r2SCAN+rVV10 run on amorphous SiO2 surface with an OH density of 4.1 nm⁻², etch step (*O)3Si(OH) + HF(g) → (*O)3SiF + H2O(g) (HF replacing OH), initial Si site coordination: 4 O at 1.59/1.61/1.64/1.65 Å, A_cell = 1.45 nm² (remark: one patch of a glass that a learned potential made; one site of one small amorphous model; the surface is metastable, as it has a lower form) finished: d_Si-F (new bond, product) = 1.57 Å